Simulation summary

HSE06+D3(BJ) predicts that an S vacancy with added 2 H near the interface of amorphous Al2O3 on monolayer MoS2 (1.5 Å into the monolayer MoS2 from interface 1) (remark: one site in one model; shallow levels aren't counted) has a stable charge with the Fermi level at the VBM of monolayer MoS2 of 2 e and a stable charge with the Fermi level at the CBM of monolayer MoS2 of 0.00 e.